First-principles data

crystal; symmetry; theory; ⟨d_NN⟩ (W site, 14-fold coordination) [angstrom]
W₃Mo₅; C2, no. 5; r2SCAN meta-GGA; 2.916